DFT results

crystal	space group	theory	remark	result	experiment
matlockite-type bismuthyl chloride	-	r²SCAN	-	highest Γ-point phonon frequency including LO-TO splitting 538 cm⁻¹	-
barium hexaferrite (BaFe$_{12}$O$_{19}$)	-	GGA-PBEsol	the same as without the splitting, since it is a metal in PBEsol	highest Γ-point phonon frequency including LO-TO splitting 681 cm⁻¹	-
cubic zinc(II) sulfide	-	HSE06	-	highest Γ-point phonon frequency including LO-TO splitting 345 cm⁻¹; longitudinal optical phonon frequency at the Γ point 345 cm⁻¹	zone-centre LO phonon 43.2 meV (zincblende, single crystal, 300 K, inelastic neutron scattering)
cubic zirconium oxide	-	r²SCAN+D4	-	highest Γ-point phonon frequency including LO-TO splitting 669 cm⁻¹; longitudinal optical phonon frequency at the Γ point 669 cm⁻¹	zone-centre LO phonon 680 cm⁻¹ (fluorite)
tetragonal potassium copper trifluoride	I4/mcm, tetragonal	B3LYP	-	highest Γ-point phonon frequency including LO-TO splitting 538 cm⁻¹	-
disodium trititanate	P2$_1$/m, monoclinic	r²SCAN0	-	highest Γ-point phonon frequency including LO-TO splitting 1005 cm⁻¹	-
NaCl-type sodium bromide	-	HSE06+D3	-	highest Γ-point phonon frequency including LO-TO splitting 221 cm⁻¹; longitudinal optical phonon frequency at the Γ point 221 cm⁻¹	zone-centre LO phonon 209 cm⁻¹ (infrared reflectivity oscillator fit)
WOCl4	I4	LDA	-	highest Γ-point phonon frequency including LO-TO splitting 882 cm⁻¹	-
Mg3Al2Si3O12	Ia-3d	r²SCANh	-	highest Γ-point phonon frequency including LO-TO splitting 1083 cm⁻¹	-
zinc blende cuprous chloride	-	r²SCAN0	-	highest Γ-point phonon frequency including LO-TO splitting 206 cm⁻¹; longitudinal optical phonon frequency at the Γ point 206 cm⁻¹	zone-centre LO phonon 217 cm⁻¹ (single crystal)
spinel cadmium dichromium tetraoxide	-	revPBE	-	highest Γ-point phonon frequency including LO-TO splitting 630 cm⁻¹	-
spinel ZnGa2O4	Fd-3m	r²SCAN+D3	-	highest Γ-point phonon frequency including LO-TO splitting 717 cm⁻¹	-
corundum-type Mg$_4$Ta$_2$O$_9$	-	HSEsol	-	highest Γ-point phonon frequency including LO-TO splitting 840 cm⁻¹	-
vanadium aluminium carbide MAX phase	P6$_3$/mmc, hexagonal	MS2	the same as without the splitting, since it is a metal in MS2	highest Γ-point phonon frequency including LO-TO splitting 711 cm⁻¹	-
potassium fluoride	Fm$\bar{3}$m, cubic	GGA-PBE	-	highest Γ-point phonon frequency including LO-TO splitting 301 cm⁻¹; longitudinal optical phonon frequency at the Γ point 301 cm⁻¹	zone-centre LO phonon 330 cm⁻¹
calcia	-	B3LYP	-	highest Γ-point phonon frequency including LO-TO splitting 563 cm⁻¹; longitudinal optical phonon frequency at the Γ point 563 cm⁻¹	zone-centre LO phonon 557 cm⁻¹ (NaCl type)